Q: What does hybrid DFT (HSE06) give for monoclinic KAsS2 (Cc, monoclinic)?
A: The calculated smallest direct gap is 2.82 eV and the calculated Eg^SOC is 2.76 eV.

Task: estimate the DFT (r2SCAN) result for CuZn3InS5 (P1).
Answer: theoretical density 4.40 g/cm³, formation energy ΔEcp relative to the most competing phases 10 meV/atom and crystal binding energy relative to isolated atoms 3.37 eV/atom

Q: What does DFT (r2SCAN) give for orthorhombic Ni4ZrHf2Si4 (Immm, orthorhombic)?
A: The bulk modulus B0 is 187 GPa.

Task: estimate the RPBE result for CrB-type NiPr(010).
Answer: nitrogen adsorption energy calculated with the RPBE functional -0.64 eV

Task: estimate the DFT (r2SCAN) result for Y2O2Te (I4/mmm).
Answer: shear modulus 43 GPa and Young's modulus 109 GPa

Q: What does DFT (r2SCAN) give for hexagonal scandium fluoride (P6/mmm, hexagonal)?
A: The E_f is -4.25 eV/atom.
Measurements on ScF3 (Pm-3m) find a formation enthalpy of -389.4 kcal/mol, or -4.222 eV/atom (298 K).

Task: estimate the r2SCAN with spin-orbit coupling result for rhombohedral BiSbTe2S (R3m, rhombohedral).
Answer: spin splitting at the top of the valence band with the r2SCAN meta-GGA 65 meV, spin splitting at the bottom of the conduction band with the r2SCAN meta-GGA 107 meV and ΔE_valley (VBM, r2SCAN) 65 meV

Task: estimate the DFT (r2SCAN) result for Bi7RhSi8O28 (P1).
Answer: bulk modulus B0 94 GPa

Q: What does hybrid DFT (HSE06) give for tetragonal ordered Cd0.75Zn0.25Se (I-42m, tetragonal)?
A: The calculated smallest direct gap is 1.69 eV and the calculated Eg^SOC is 1.55 eV.

Q: What does DFT (r2SCAN) give for tetragonal W5Nb4(109) (I4/mmm, tetragonal)?
A: The surface energy is 2.98 J m-2.

Task: estimate the r2SCAN+rVV10 result for Na3TlBr6 (P21/c).
Answer: magnetization M 0.00 Bohr magnetons per atom

Task: estimate the DFT (r2SCAN) result for the (010) surface of ZnAl2GeN4 (Pmn21) (remark: on (010), nearest to N and Zn).
Answer: kinetic barrier to dissociation of surface-bound H2 with the r2SCAN meta-GGA 0.04 eV and r2SCAN transition-state energy for H2 dissociation -0.09 eV

Q: What does the study of a defect in HSE06 (with r2SCAN's lattice and size correction) give for interstitial H in Ag6SiO4(SO4) (I41/amd)?
A: The E_f(H_i⁺, EF = E_VBM) from HSE06 referenced to H2(g) is -0.05 eV.

Task: estimate the DFT (r2SCAN) result for FeRh4 (I4/m).
Answer: shear modulus 123 GPa and Young's modulus 318 GPa

Task: estimate the hybrid DFT (HSE06) result for monoclinic ZnCu2SiSe2S2 (C2, monoclinic).
Answer: calculated band gap 2.07 eV

Q: What does r2SCAN+rVV10 give for SrPtIn6 (P4/mmm)?
A: The E_f is -0.47 eV/atom.